vapor-phase elimination of atomic I from LaCl2I to give LaCl2 by ωB97M-V//ωB97X-D3(BJ) (remark: not checked against measurements; includes a large, rough spin-orbit shift) -> bond cleavage energy at 0 K 3.86 eV
Hf0.5Zr0.5O2:Sr (Pca2₁, 3.12% cation-site substitution, 1.56% of O sites vacant for charge balance), (001) film, +2% biaxial strain, one Zr16Hf15SrO63 SQS by DFT (LDA) (remark: not checked against measurements) -> unit-cell dimension a 5.311 angstrom, b lattice parameter 5.103 angstrom, unit-cell parameter c 4.972 angstrom
the reaction SiH3F* → SiH2F* + H* on Si-terminated NiSi2(111) by rev-vdW-DF2 (remark: this method missed its lab check) -> intrinsic activation energy of the surface step, from the adsorbed reactant 0.73 eV, transition-state energy referenced to the vapour-phase reactant 0.48 eV
N + Cl dissociation channel of the isolated NCl molecule by r²SCAN-D4//ωB97X-D3(BJ) (remark: not checked against measurements) -> bond cleavage energy at 0 K 3.02 eV
isolated Mg⁰–Al⁰ atom pair, lowest electronic state found, unrestricted calculation by scalar-relativistic r²SCAN -> S² expectation value at an internuclear distance of 0.1 Å 0.75, S² expectation value at an internuclear distance of 0.125 Å 0.75, S² expectation value at an internuclear distance of 0.15 Å 0.75, S² expectation value at an internuclear distance of 0.2 Å 0.75, S² expectation value at an internuclear distance of 0.25 Å 0.76, S² expectation value at an internuclear distance of 0.3 Å 0.76
amorphous In-Ga oxide (In:Ga = 1:1), In atom (with a share of the trapped electrons; neighbours O at 2.10, 2.20, 2.23 and 2.45 Å; nearest metal In at 2.93 Å; 1.74 Å from the defect) at an O vacancy holding one H (charge -1; as H on metal; the missing O was bonded to 3 In; nearest metals In at 1.7 Å, In at 1.9 Å, In at 2.4 Å, Ga at 3.4 Å and In at 3.4 Å) by HSE06 ΔSCF on r²SCAN geometries (remark: not checked against measurements; a learned potential made the glass; metals trap two of the electrons, and in HSE06 such forms are almost never as stable as charge +1; without the cell's charged background, about 0.2 eV higher per unit of positive charge) -> In 3d XPS binding energy shift vs. the mean over In atoms in the defect-free film -0.24 eV
AlN(10-10) passivated with one NH2 group on every outermost Al and one H atom on every outermost N, band of the Al-N stretch of NH2 bonded to Al (mixed with the motion of the slab's own bonds; 2 modes per cell) at the reacting site before the step N-H* + Hf(NEtMe)4 → N-Hf(NEtMe)3* + HNEtMe, simulation cell of 0.9 nm² by r²SCAN+rVV10 -> harmonic wave number of the lowest-energy mode in the band 711 cm^-1, harmonic vibrational frequency of the band's highest mode 717 cm^-1
clean (0001) surface of ruthenium, surface Ru atom (bonded to 9 Ru, and to O of the adsorbate; 0.1 Å above the adsorbate-free surface's top heavy atom; one of 2 alike) beside the adsorbed product of the step MoO2Cl2 → MoO2Cl* + Cl*, at a coverage of 0.99/nm² by r²SCAN on r²SCAN+rVV10 geometries (remark: the product may have lower forms) -> ground-state QTAIM charge of Ru 0.17 e, final-state partial charge on Ru from Bader analysis, including the charge of the core hole -0.14 e
initially bare TiN(100), after adsorbing 2.8 Cl per nm², reaction 1/2 Cl2(g) → Cl(surface), 0.71 nm² cell by r²SCAN+rVV10 (remark: not checked against measurements) -> mean ΔE_rxn from zero up to this coverage -2.73 eV, average ΔE of reaction over the coverage range from 1.4 per nm² to the present coverage -2.62 eV
4H-SiC(0001) with a monolayer of H (one on each outermost Si atom), etch step (*C)3SiH + HF(g) + HF(g) → (*C)3SiF + HF(g) + H2(g) (HF replacing H, with a second HF as the proton's relay), in-plane cell area of 0.98 nm² by HSE06-D3(BJ)//r²SCAN+rVV10 (remark: on the hexagonally stacked one of this polytype's two terraces) -> calculated HOMO–LUMO gap of the thin slab before the step, including surface states 3.44 eV, highest occupied level of the slab relative to the vacuum level before reaction -6.51 eV, E_LUMO − E_vac of the slab before reaction -3.07 eV, calculated electronic gap of the thin slab model at the TS geometry, counting surface states 3.39 eV, calculated thin-slab band gap including surface states after the reaction step and removal of any gaseous product 3.42 eV, highest occupied energy level of the slab relative to vacuum after the reaction step and removal of any gaseous product -6.71 eV
tin(IV) oxide (No. 136), [10-1](101) slip, interplanar spacing 1.03 Å at the slip plane by PBEsol on r²SCAN geometries (remark: not checked against measurements) -> unstable stacking-fault energy, relaxed only along the normal 3082 mJ/m²
free-standing ZrO2 slab (parent phase: polar orthorhombic Pca21, orientation: (011), cation layers: 6), P along c, adsorption of 1 OH⁻ on the P+ surface and 1 H⁺ on the P− surface per 38 Å² by r²SCAN+rVV10 (remark: not checked against measurements) -> ECoN in cation layer 1 (numbered from the positive face of the polarization) 5.6, ECoN in cation layer 2 (numbered from the positive face of the polarization) 6.5, ECoN in cation layer 3 (numbered from the positive face of the polarization) 6.8, ECoN in cation layer 4 (numbered from the positive face of the polarization) 6.6, ECoN in cation layer 5 (numbered from the positive face of the polarization) 6.8, ECoN in cation layer 6 (numbered from the positive face of the polarization) 5.3